First-principles data

According to LDA, by the generalised Bloch theorem, Pt2MnGa (I4/mmm) has a generalized Bloch theorem (GBT) stabilization energy of a spin spiral with respect to the lowest-energy collinear configuration of 2.4 meV per magnetic atom and a spin-spiral wavelength λ (generalised Bloch theorem) of 40 Å.